First-principles data

We ran B3LYP on Y2ScN3 (P-3m1) and found that its magnetization M is 0.00 μ_B/atom.
When CuAl3Sb2Se2 (P-4m2) is calculated with hybrid DFT (HSE06), the magnetization M is 0.00 μ_B/atom.
We ran DFT (r2SCAN) on HfZrC (Imma) and found that its magnetization M is 0.00 μ_B/atom.
We ran DFT (r2SCAN) on V4GaC3 (P6_3/mmc) and found that its magnetization M is 0.00 μ_B/atom.
When potassium lanthanum double tungstate (KLaW2O8) (C2/m) is calculated with hybrid DFT (HSE06), the magnetization M is 0.00 μ_B/atom.
When Li3Sr3Ni4N4 (Immm) is calculated with DFT (r2SCAN) (remark: the magnetic order is undecided), the magnetization M is 0.04 μ_B/atom.
When VRh4Pt4 (I4/mmm) is calculated with DFT (r2SCAN), the magnetization M is 0.00 μ_B/atom.
When Zr4CuAl (I422) is calculated with DFT (r2SCAN), the magnetization M is 0.00 μ_B/atom.
When trizinc divanadate (Zn3V2O8) (Cmce) is calculated with hybrid DFT (HSE06), the magnetization M is 0.00 μ_B/atom.
When LiSbTeO6 (P-31c) is calculated with DFT (r2SCAN), the magnetization M is 0.00 μ_B/atom.
When ErMn2B6 (Immm) is calculated with DFT (r2SCAN) (remark: 4f moments left out), the magnetization M is 0.00 μ_B/atom.
We ran DFT (r2SCAN) on Sc5MgIn2 (Amm2) (remark: the magnetic order is undecided) and found that its magnetization M is 0.32 μ_B/atom.
We ran r2SCAN+rVV10 on ZrSnF6 (Cmme) and found that its magnetization M is 0.00 μ_B/atom.
We ran r2SCAN+U on magnesium metagermanate ilmenite and found that its magnetization M is 0.00 μ_B/atom.
When Cd2GeSiP4 (I-4) is calculated with DFT (r2SCAN), the magnetization M is 0.00 μ_B/atom.
When CsCu3TiSe4 (P21/m) is calculated with DFT (r2SCAN), the magnetization M is 0.00 μ_B/atom.
When La2Rh2Zn (C2/c) is calculated with r2SCAN+rVV10, the magnetization M is 0.00 μ_B/atom.
When HfZrO (P2_1/c) is calculated with DFT (r2SCAN), the magnetization M is 0.00 μ_B/atom.
When Sc2TiN3 (Immm) is calculated with DFT (r2SCAN), the magnetization M is 0.00 μ_B/atom.
When NaCu4Sb2 (R-3m) is calculated with rev-vdW-DF2, the magnetization M is 0.00 μ_B/atom.
When Ga4GeAs2Te (I-42m) is calculated with r2SCAN+rVV10, the magnetization M is 0.00 μ_B/atom.
We ran r2SCAN+rVV10 on NaInGeSe4 (P21/c) and found that its magnetization M is 0.00 μ_B/atom.
We ran r2SCAN+rVV10 on La3ScSe6 (R-3) and found that its magnetization M is 0.00 μ_B/atom.
When Tm3Sb5O12 (I-43m) is calculated with DFT (r2SCAN) (remark: 4f moments left out), the magnetization M is 0.00 μ_B/atom.